formula	space group	system	functional	remark	result
Pt9ZnIn2	P4/mmm	Cd substituting for In, 1 in 4	PET-OMAD-S (machine-learned potential)	-	substitution energy 0.8 eV
rock-salt MgSe	Fm-3m	Cl substituting for Se, 1 in 27	r2SCAN	doubtful	substitution energy 0.7 eV
ScZn3GaO6	R3m	neutral missing Zn atom (site 3 of 3), vs. pure elements, 33 atoms/cell	r2SCAN	-	defect formation energy 6.3 eV
MgZrAl	P-62m	substitutional Cd on the Al site (next to 2 Al, 3 Mg and 6 Zr), 1-in-9 replacement	r2SCAN	-	density of states within about 0.4 eV of the Fermi level 0.535 states/eV per atom
Ti2InN	R3m	-	r2SCAN+SOC	-	density of states within about 0.2 eV of the Fermi level 0.533 states/eV per atom; mean Fermi velocity 2.999 10⁵ m/s
Ti3Co2Al3	P-62m	-	r2SCAN+rVV10	-	density of states within about 0.4 eV of the Fermi level 0.539 states/eV per atom
WInO4	P21/c	-	v2-sregTM	-	density of states within about 0.4 eV of the Fermi level 0.407 states/eV per atom
Pt5Cu3	R-3m	neutral missing Pt atom (site 1 of 3), 32-atom supercell, Cu-rich conditions	AM05	doubtful: it includes the strain energy of another functional's geometry	defect formation energy 1.7 eV
(1 0 0)-oriented Sc5SbSe5 surface	C2/m	11.5-Å-thick slab	r2SCAN+SOC	-	work function 3.8 eV
KCuTe	-	(11-20)-cut slab, about 11 Å thick, orientation given in the ordered crystal's axes, with sodium in place of the outermost potassium	LDA	-	ionization potential 4.6 eV
SrPdTe	P63/mmc	substitutional S on the Te site, 1-in-18 replacement	r2SCAN	-	substitution energy -0.1 eV
Pt3Ag5	P4/mmm	-	AM05	-	density of states within about 0.4 eV of the Fermi level 0.738 states/eV per atom
HfSnS2Te2	Imma	neutral Sn-on-Te antisite, 24-atom simulation cell	PBEsol	-	density of states within about 0.4 eV of the Fermi level 0.307 states/eV per atom
titanium diselenide	R-3m	2D slab, 1L	LDA (VWN)	-	density of states within about 0.2 eV of the Fermi level 0.330 states/eV per atom
NbAu2	P6/mmm	substitutional Mn on the Au site, 1-in-18 replacement	PBEsol	-	density of states within about 0.4 eV of the Fermi level 0.451 states/eV per atom; spin polarisation near the Fermi level -26.55 %; largest spin moment on one atom 3.141 μB
Cd2SPo	I-42d	substitutional Bi on the Po site, 1-in-8 replacement	PBEsol	-	net spin moment of the cell 0.986 μB; largest spin moment on one atom 0.233 μB
(0 0 1)-oriented Pt5P2 surface	C2/c	7.3-Å-thick slab	HSE06	doubtful: it includes the strain energy of another functional's geometry	surface energy 1.4 J/m²
(1 0 0)-oriented HfNb2Sn surface	P21/m	4.2-Å-thick slab	PBEsol+DMFT	-	largest lasting moment of a d shell in the paramagnet 0.173 μB; largest instantaneous moment of a d shell 1.787 μB; mass enhancement of the quasiparticles 1.077
Zr2Cu2P3	P-1	substitutional O on the P site (next to 4 Cu and 3 Zr), 1-in-12 replacement	PBEsol	-	density of states within about 0.4 eV of the Fermi level 0.377 states/eV per atom
BeZn2Se2Te	P3m1	(11-20) surface, 4.0 Å film	HSE12s	-	ionization potential 6.5 eV
Zr3NiSi3	C2/m	substitutional Ge on the Si site (next to 1 Ni, 1 Si and 7 Zr), dopant: Ge, 8.33%	r2SCAN	-	density of states within about 0.4 eV of the Fermi level 0.464 states/eV per atom
NaBeZn3P3	Cm	-	MACE-MPA-0 (machine-learned potential)	-	volume 18 Å³ per atom
LiAlSi2O6	C222	substitutional Ge on the Al site, 1-in-4 replacement	HSE06	-	lattice constant a 5.273 Å; lattice constant b 9.168 Å; lattice constant c 5.464 Å; mean distance from the doped site to its 4 nearest neighbours 1.906 Å; change in volume per atom 1.431 %
ScSb3Se3Te3	Cm	Pb substituting for Sb (site 2 of 3), 1 in 9	LDA	doubtful	net spin moment of the cell 0.000 μB; largest spin moment on one atom 0.000 μB